DFT results

compound, space group, theory, result
Li2Pd3O7, P-1, r²SCAN, calculated least direct gap 1.54 eV
Li2PbO3, C2/m, PBE, calculated least direct gap 1.68 eV
SrB2O3F2, P31m, PBE, calculated least direct gap 6.92 eV
Cu2CdSiSe4, I-4, HSEsol, calculated least direct gap 1.71 eV; density 5.50 g/cm³; energy above competing phases 18 meV/atom